Crystal  Functional  Cell length a [angstrom]  b [angstrom]  Cell length c [angstrom]  Crystal density [g/cm3]  avg. NN distance r_NN [angstrom]  Conventional unit cell angle β [°]  observed
β-gallium(III) oxide  DFT-PBEsol  12.28  3.047  5.810  5.895  1.867  103.7  a = 4.982, c = 13.433 Å (298 K, on the paper's own axes), density 5.88 g/cm³ (β, X-ray density)